First-principles data

TiO2(B) [C2/m], no spin | DFT (r2SCAN) | ΔHf -3.33 eV/atom; vs expt.: TiO2 (phase not stated): formation enthalpy -944 kJ/mol (298 K)
NH4Cu2F5·NH3 [#9] | r²SCAN+rVV10 | ΔHf -1.14 eV/atom
V2AsSe2 [#12] | r²SCAN+rVV10 | ΔHf -0.79 eV/atom
RuTi2Si [#225] | DFT (r2SCAN) | ΔHf -0.49 eV/atom